loss of one I atom from adsorbed Al(CH2CHCH2)I to the Al/Ni-terminated NiAl(110) surface, leaving Al(CH2CHCH2)* and I* by r²SCAN+rVV10//rev-vdW-DF2 (remark: this method puts whole depositions too far uphill) → reaction energy (each species adsorbed separately) -0.10 eV
elementary step H2O* → OH* + H* on Mo(110) precovered with 2.3 cyclopentadienyl groups per nm², cell cross-section 1.75 nm^2 by RPBE//rev-vdW-DF2 (remark: not checked against measurements) → reaction energy (each species adsorbed separately) -1.13 eV
a-Al2O3 (7.2 OH/nm²), reaction C11H19O2* + H* → Hthd at a full inhibitor layer of 2,2,6,6-tetramethyl-3,5-heptanedione (enol) (bound by Hthd + OH* → C11H19O2* + H2O; 1.8 per nm²), simulation cell cross-section 1.11 nm² by rev-vdW-DF2//r²SCAN+rVV10 (remark: r2SCAN+rVV10 missed its lab check on layers' densities and losses; one patch of a glass that a learned potential made; the slab has a lower form) → reaction energy (to the adsorbed products) 1.30 eV, reaction energy (to the separated products) 2.66 eV, desorption energy of the gaseous product 1.37 eV
decomposition of SiHCl* into SiCl* and H* over Ni/Si-terminated NiSi(010) (lattice constants ordered b < a < c) by RPBE//rev-vdW-DF2 (remark: not checked against measurements) → reaction energy (each species adsorbed separately) -0.29 eV
α-cristobalite SiO2(101) with 4.9 single silanols per nm², reaction O-Mo(NMe2)3* → O-MoH(NMe2)2* + MeN=CH2 (β-hydride elimination; following O-H* + Mo(NMe2)4 → O-Mo(NMe2)3* + HNMe2; the grafted Mo is bonded to one O of the surface), 1.63 nm² cell by rev-vdW-DF2//r²SCAN+rVV10 (remark: not checked against measurements) → reaction energy (to the adsorbed products, before desorption) 0.46 eV
clean Ru(0001), reaction Ru(chd)(CO)3 → Ru(chd)(CO)2* + CO* (Ru(chd)(CO)3 = tricarbonyl(1,3-cyclohexadiene)ruthenium) at a full inhibitor layer of butanal (bound by butanal → C4H7O* + ½ H2; 3.8 per nm²), simulation cell cross-section 1.57 nm² by r²SCAN+rVV10 (remark: not checked against measurements; a product has no bond to the surface, and might desorb) → reaction energy (from the separated reactants to the adsorbed products) -1.04 eV
the reaction chain-C6* → CCCCC* + C* on Co/Si-terminated CoSi(100), chain-C6: a chain of bare carbon atoms by RPBE//rev-vdW-DF2 (remark: not checked against measurements; the surface itself rearranges) → reaction energy (each species adsorbed separately) 1.62 eV
hydroxylated monoclinic ZrO2(-111), with 4.5 bridging OH per nm², reaction O-H* + MoO2Cl2 → O-MoO2Cl* + HCl at a full inhibitor layer of butanal (bound by butanal + H* → C4H9O*; 3.0 per nm²), 1.33 nm² cell by r²SCAN+rVV10 (remark: not checked against measurements; other bonds change too) → reaction energy (from the separated reactants to the separated products) -0.93 eV
transfer of hfac from adsorbed Ir(hfac)(CO) to the Ir(111) surface to leave adsorbed Ir(CO), hfac: hexafluoroacetylacetonate by r²SCAN+rVV10//rev-vdW-DF2 (remark: this method puts whole depositions too far uphill) → reaction energy (each species adsorbed separately) 0.24 eV
hydroxylated wurtzite ZnO(0001) (5.6 bridging OH nm⁻²), reaction O-H* + Hf(NEtMe)4 → O-Hf(NEtMe)3* + HNEtMe (first ligand exchange), periodic surface cell, 1.08 nm² by RPBE//r²SCAN+rVV10 (remark: not checked against measurements; other bonds change too; the polar slab has an unscreened field) → reaction energy (from the separated reactants to the separated products) -0.75 eV, reaction energy (from the separated reactants to the adsorbed products, before desorption) -0.20 eV, desorption energy of the gaseous product -0.55 eV
dissociation of adsorbed CH3N(CH3)CH2CH into adsorbed N(CH3)2 and CH2CH on the Si-terminated CoSi2(111) surface by r²SCAN+rVV10//rev-vdW-DF2 (remark: not checked against measurements) → reaction energy (each species adsorbed separately) -0.05 eV
CH3CHC(a) → CH2CHC(a) + H(a) on the Si-terminated (110) face of Mo3Si by RPBE//rev-vdW-DF2 (remark: not checked against measurements) → reaction energy (each species adsorbed separately) 0.47 eV
SiFI2* → SiFI* + I* on the Si-terminated C54-TiSi2(111) surface by RPBE//rev-vdW-DF2 (remark: not checked against measurements) → reaction energy (each species adsorbed separately) -0.10 eV
AlBrI2(a) → AlI2(a) + Br(a) on the Al-terminated (110) face of Al3Ta by RPBE//rev-vdW-DF2 (remark: this method puts whole depositions too far uphill) → reaction energy (each species adsorbed separately) 0.21 eV
otherwise H-terminated Si0.5Ge0.5(001)-(2×1), coherently strained to Si (−2.0% strain), reaction Ge2H6(g) → GeH3* + GeH3* (dissociative adsorption) at the two atoms of one dimer (bare Ge and bare Ge), periodic surface cell, 2.36 nm² by HSE06-D3(BJ)//r²SCAN+rVV10 (remark: not checked against measurements; one random arrangement of the alloy; other bonds change too; the product isn't quite the equation's) → reaction energy (from the separated reactants to the product) -0.95 eV
clean Cu(100), reaction SiMe3(NMe2) → C5H14NSi* + H* (by C-H scission; SiMe3(NMe2) = (dimethylamino)trimethylsilane), simulation cell cross-section 1.01 nm² by optB88-vdW//r²SCAN+rVV10 (remark: not checked against measurements) → reaction energy (from the separated reactants to the adsorbed products) -0.31 eV
H elimination from cyclo[CH2CH2CH2CH2CH2CH2CH2CH]* to give cyclo[CH2CH2CH2CH2CH2CH2CHCH]* + H* on the Si-terminated (011) face of IrSi (b < a < c) by rev-vdW-DF2 (remark: not checked against measurements) → reaction energy (each species adsorbed separately) 0.28 eV
a-HfO2 (6.7 OH/nm²), reaction toluidine → toluidine* (which only swaps a proton with the surface; toluidine = p-toluidine), simulation cell cross-section 1.19 nm² by ωB97M-V//r²SCAN+rVV10 (remark: not checked against measurements; one patch of a glass that a learned potential made; other bonds change too; the step only swaps a proton, and leaves the molecule whole) → reaction energy (from the separated reactants to the adsorbed products) -1.66 eV
dissociation of adsorbed CH3N(C)CH2CN(CH3)CH3 into adsorbed CH3N(C)CH2CN(CH2)CH3 and H on Ni(111) by RPBE//rev-vdW-DF2 (remark: not checked against measurements) → reaction energy (each species adsorbed separately) 0.07 eV
Si-H/NH-terminated β-Si3N4(0001) (6.0 and 6.0 nm⁻², respectively), reaction Si-H* + BuSH → Si-SBu* + H2 (BuSH = butanethiol), simulation cell cross-section 1.50 nm² by rev-vdW-DF2//r²SCAN+rVV10 (remark: not checked against measurements) → reaction energy (from the separated reactants to the adsorbed products) -0.74 eV, reaction energy (from the separated reactants to the separated products) -0.67 eV, desorption energy of the gaseous product 0.07 eV
Si(100)-(2×1), with one Cl on each dimer atom, reaction aniline → NHPh* + H* (by N-H scission, opening one of the surface's Si-Si bonds), 1.18 nm² cell by HSE06-D3(BJ)//r²SCAN+rVV10 (remark: not checked against measurements) → reaction energy (from the separated reactants to the adsorbed products, with the surface annealed) 0.10 eV
a-InGaZnO4 with 6.9 OH/nm², reaction O-H* + O-SiH2(NHtBu)* → (O)2SiH2* + tBuNH2 (later ligand exchange; following O-H* + SiH2(NHtBu)2 → O-SiH2(NHtBu)* + tBuNH2; the grafted Si is bonded to one O of the surface), periodic surface cell, 1.16 nm² by ωB97M-V//r²SCAN+rVV10 (remark: not checked against measurements; may be largely strain; one patch of a glass that a learned potential made; other bonds change too) → reaction energy (to the separated products) 1.30 eV, desorption energy of the gaseous product 0.74 eV
H-covered 4H-SiC(0001), reaction H* + H* → H2(g) (recombinative desorption) at two neighbouring top atoms (Si-H and Si-H), 0.98 nm² cell by r²SCAN+rVV10 (remark: not checked against measurements; a structure isn't fully relaxed; its electronic state is in doubt) → reaction energy (to the adsorbed products, before desorption) 3.14 eV, desorption energy of the gaseous product 0.03 eV
dissociation of adsorbed C2H4 into adsorbed CH2CH and H on Co(0001) by r²SCAN+rVV10//rev-vdW-DF2 (remark: not checked against measurements) → reaction energy (each species adsorbed separately) 0.16 eV
dissociation of adsorbed Al(CH3CH(CH2)CH3)I into Al(CH3CH(CH2)CH3)* and I* on Al-terminated γ-TiAl(110) by rev-vdW-DF2 (remark: this method puts whole depositions too far uphill) → reaction energy (each species adsorbed separately) 0.02 eV
reaction Al(CH3CH(CH2)CH3)2(N(CH3)2)* → Al(CH3CH(CH2)CH3)(N(CH3)2)* + CH3CH(CH2)CH3* on Al-terminated Al3Ti(110) by r²SCAN+rVV10//rev-vdW-DF2 (remark: this method puts whole depositions too far uphill) → reaction energy (each species adsorbed separately) -0.30 eV
otherwise H-terminated Si(001)-(2×1), reaction Si2H6(g) → SiH3* + SiH3* (dissociative adsorption; SiH3 goes to the Si atom and SiH3 to the Ga atom) at the two atoms of one dimer (bare Si and bare Ga), periodic surface cell, 2.36 nm² by HSE06-D3(BJ)//r²SCAN+rVV10 (remark: not checked against measurements; its electronic state is in doubt) → reaction energy (from the separated reactants to the product) -1.33 eV
Al(C2H5)2* + CoCl2* -> Al(C2H5)2Cl* + CoCl* on Al/Co-terminated CoAl (110) by r²SCAN+rVV10//rev-vdW-DF2 (remark: this method puts whole depositions too far uphill; the energy of spin polarization is rev-vdW-DF2's; the program warned about an electronic state; the slab's lower magnetic state isn't used) → reaction energy (each species adsorbed separately) 0.07 eV
SiBrI(a) → SiBr(a) + I(a) on the Si-terminated (10-12) face of TaSi2 by rev-vdW-DF2 (remark: not checked against measurements; the surface itself rearranges) → reaction energy (each species adsorbed separately) -0.97 eV
the reaction PH3* → PH2* + H* on Si-terminated NiSi2(111) by optB88-vdW//rev-vdW-DF2 (remark: not checked against measurements) → reaction energy (each species adsorbed separately) -0.71 eV
borophosphosilicate glass with three B and two P to 14 Si (modelled as Si28B6P4O75), reaction P=O + H2O → P(OH)-OH of one molecule with one P=O bond, at one 1.45 Å bond picked for a low transition state, with the attacked P bonded to 4 O, and the double bond's O to 1 P by rev-vdW-DF2 on r²SCAN+rVV10 geometries (remark: the same calculation in r2SCAN+rVV10 missed its lab check on reaction energies; the glass is a bond-switching model) → reaction energy (from the free gas and the empty glass, negative if favourable) 0.36 eV
the reaction W(N(CH3)2)2* → W(CH3NCH2)(N(CH3)2)* + H* on Si-terminated tetragonal WSi2(112) by optB88-vdW//rev-vdW-DF2 (remark: this method puts whole depositions too far uphill) → reaction energy (each species adsorbed separately) -0.30 eV